Computed values

Crystal; Symmetry; Functional; Result
MgPt6Pd; #225; EAM (force field); bulk modulus 255 GPa
TaNbV2O10; #38; r2SCAN+D3(BJ); formation energy -2.60 eV per atom